Computed values

MoWS4 [Pm], -0.5% (001) biaxial strain / PET-OMAD-S+D3(BJ) (machine-learned potential) / strain energy: 0.802 meV per atom / average in-plane stress (tensile positive): -1.595 GPa
LuInGa2O6 [R3], +0.8% biaxial strain in the (0001) plane / PET-MAD-S 1.6 (machine-learned potential) / strain energy: 1.722 meV per atom / average in-plane stress (tensile positive): 3.010 GPa
ZrHfCaBaO6 [I-4], +0.5% (100) biaxial strain / r²SCAN / strain energy: 0.628 meV per atom / average in-plane stress (tensile positive): 1.693 GPa
HZO (HfZrO4) [P-3m1], under +4.5% shear between [1-100] and [11-20] / PET-OMat-S+D3(BJ) (machine-learned potential) / strain energy: 11.93 meV per atom / shear component of the stress tensor: 6.165 GPa
Mo4WTa3N4 [P4mm], under biaxial strain of +1.5% in the (001) plane, other dimensions fixed / PET-MAD-S 1.6 (machine-learned potential) / strain energy: 10.85 meV per atom / average in-plane stress (tensile positive): 9.174 GPa
InGaAsSb [Pmm2], -0.75% biaxial strain in the (001) plane / PET-OMAD-S (machine-learned potential) / strain energy: 0.655 meV per atom / average in-plane stress (tensile positive): -0.494 GPa
Mg3ZnS4 [C2/m], -2.4% biaxial strain in the (010) plane / PET-OMat-S (machine-learned potential) / strain energy: 10.53 meV per atom / average in-plane stress (tensile positive): -4.090 GPa
MoWO6 [Pmm2], -1% (010) biaxial strain / PET-OMat-S (machine-learned potential) / strain energy: 3.698 meV per atom / average in-plane stress (tensile positive): -4.256 GPa
GaAlO3 [R-3], +3% (0001) biaxial strain / PET-OMat-S (machine-learned potential) / strain energy: 24.27 meV per atom / average in-plane stress (tensile positive): 13.14 GPa
TaSi3C4 [Cm], +1% (100) biaxial strain / PET-OMat-S (machine-learned potential) / strain energy: 2.517 meV per atom / average in-plane stress (tensile positive): 3.755 GPa
beta-NaFeO2-type magnesium silicon nitride, +2.4% uniaxial deformation along [010], cell otherwise fixed / GGA-PBEsol / strain energy: 5.589 meV per atom / σ (uniaxial, tension positive): 6.880 GPa
magnesium niobate (MgNb2O6) [Pbcn], under +1.5% shear between [100] and [010] / SevenNet-0 (machine-learned potential) / strain energy: 0.416 meV per atom / shear component of the stress tensor: 0.746 GPa
Ge2Si3 [C2/m], +1.2% (001) biaxial strain / Tersoff (force field) / strain energy: 2.917 meV per atom / average in-plane stress (tensile positive): 1.837 GPa
VNb2TaO10 [P-4], -3.6% (001) biaxial strain / MACE-MPA-0 (machine-learned potential) (remark: doubtful) / strain energy: 12.09 meV per atom / average in-plane stress (tensile positive): -3.288 GPa
t-zirconia, -0.8% (001) biaxial strain / rigid-ion Morse (force field) (remark: doubtful) / strain energy: 3.377 meV per atom / average in-plane stress (tensile positive): -6.210 GPa
GaInAl2TeSe3, nanosheet, -2% equibiaxial in-plane strain / DFT-LDA / strain energy: 7.234 meV per atom / average in-plane stress (tensile positive): -1.898 N/m
cadmium germanium phosphide chalcopyrite, uniaxial strain ε = +1.5% along [100] / r²SCAN / strain energy: 1.140 meV per atom / σ (uniaxial, tension positive): 1.132 GPa
Zn2MgCd3O6 [P31m], +1% uniaxial deformation along [11-20], cell otherwise fixed / r²SCAN / strain energy: 0.636 meV per atom / σ (uniaxial, tension positive): 1.449 GPa
ZnCd2CaO4 [Pm], under +1.2% shear between [010] and [001] / PET-OMat-S (machine-learned potential) / strain energy: 0.147 meV per atom / shear component of the stress tensor: 0.242 GPa
In3Sc2YN6 [Cm], under biaxial strain of +2.4% in the (001) plane, other dimensions fixed / MACE-MPA-0 (machine-learned potential) / strain energy: 15.88 meV per atom / average in-plane stress (tensile positive): 7.738 GPa
gallium antimonide-I, -4.5% (111) biaxial strain / CHGNet 0.3.0+D3(BJ) (machine-learned potential) / strain energy: 8.275 meV per atom / average in-plane stress (tensile positive): -1.327 GPa
ReB4 [Immm], +2.25% biaxial strain in the (010) plane, other dimensions held / MACE-MPA-0 (machine-learned potential) / strain energy: 19.97 meV per atom / average in-plane stress (tensile positive): 16.21 GPa
CsRb3Cl3I [Pm-3m], uniaxial strain ε = +1% along [110] / SevenNet-l3i5 (machine-learned potential) / strain energy: 0.051 meV per atom / σ (uniaxial, tension positive): 0.040 GPa
cubic gallium arsenide, uniaxial strain ε = -1% along [001] / GFN1-xTB (tight binding) / strain energy: 0.399 meV per atom / σ (uniaxial, tension positive): -0.535 GPa